Calculated properties

When N2O adsorbed on C2H5-precovered Ru(0001) with 4.9 C2H5 per nm² (periodic surface cell of 1.02 square nanometres) is calculated with r2SCAN+rVV10//rev-vdW-DF2 (remark: the same calculation in rev-vdW-DF2 missed its lab check on clean surfaces; an adsorbed state may be short-lived; the layer has a lower arrangement that the search missed; the search may have missed a lower arrangement of the layer), the ΔΔE_ads vs. clean surface (positive = weaker binding) is -0.03 eV.

We ran RPBE//rev-vdW-DF2 on B adatom on Mo(110) precovered with 24.0 B atoms per nm² (periodic surface cell of 1.75 square nanometres) (remark: the same calculation in rev-vdW-DF2 missed its lab check on clean surfaces; the search may have missed a lower arrangement of the layer; the clean surface's cell may differ in width) and found that its ΔΔE_ads vs. clean surface (positive = weaker binding) is -1.03 eV.

When Co(acac)3 adsorbed on Si-terminated CoSi2(111) precovered with 4.0 CH3 per nm² (1.49 nm² cell, acac: acetylacetonate) is calculated with optB88-vdW//rev-vdW-DF2 (remark: the same calculation in rev-vdW-DF2 missed its lab check on clean surfaces; it binds differently on the clean surface), the ΔΔE_ads vs. clean surface (positive = weaker binding) is 0.01 eV.

We ran RPBE//rev-vdW-DF2 on H2O adsorbed on Rh(111) precovered with 1.9 acac per nm² (1.57 nm² cell, acac: acetylacetonate) (remark: the same calculation in rev-vdW-DF2 missed its lab check on clean surfaces; the clean surface's cell may differ in width) and found that its ΔΔE_ads vs. clean surface (positive = weaker binding) is -0.11 eV.

When Ru(chd)(CO)3 adsorbed on Al-terminated RuAl(100) precovered with 22.3 Ru per nm² (1.61 nm² cell, chd: 1,3-cyclohexadiene) is calculated with optB88-vdW//rev-vdW-DF2 (remark: the same calculation in rev-vdW-DF2 missed its lab check on clean surfaces; the surface itself rearranges; the layer rearranges into a higher form than its reference, and a lower one may exist; an adsorbate's ring lies on the surface, and has nearly left its metal; it may split as it lands; the search may have missed a lower arrangement of the layer; it binds differently on the clean surface), the ΔΔE_ads vs. clean surface (positive = weaker binding) is -3.71 eV.

We ran RPBE//rev-vdW-DF2 on adsorbed H2 on the mixed Ni/Si-terminated (111) surface of NiSi with an ethylcyclopentadienyl (EtCp) precoverage of 1.9 per nm² (periodic surface cell of 1.54 square nanometres) (remark: the same calculation in rev-vdW-DF2 missed its lab check on clean surfaces; the clean surface's cell may differ in width) and found that its ΔΔE_ads vs. clean surface (positive = weaker binding) is 0.00 eV.

When N(ads) on Ir(111) with 1.9 C5H4Et(ads) per nm² already present (periodic surface cell of 1.61 square nanometres) is calculated with r2SCAN+rVV10//rev-vdW-DF2 (remark: the same calculation in rev-vdW-DF2 missed its lab check on clean surfaces; the clean surface's cell may differ in width), the ΔΔE_ads vs. clean surface (positive = weaker binding) is 0.13 eV.